Crystal, Theory, Remark, log10 of the forward rate constant in s⁻¹ at 200 °C, log10 of the forward rate constant in s⁻¹ at 300 °C, log10 of the forward rate constant in s⁻¹ at 400 °C, "log10 of the site-normalized backward rate constant in s⁻¹ at unit coverages, 300 °C"
surface reaction SiBr3_ads → SiBr2_ads + Br_ads on single-crystal Mo(111), harmonic transition-state theory on optB88-vdW//rev-vdW-DF2, the same calculation in rev-vdW-DF2 missed its lab check on barriers, 11.6, 11.8, 11.9, 2.3
surface reaction CH2CCH_ads → CHCCH_ads + H_ads on single-crystal Ru(10-11), harmonic transition-state theory on rev-vdW-DF2, this method missed its lab check on barriers, 10.4, 10.9, 11.3, 6.0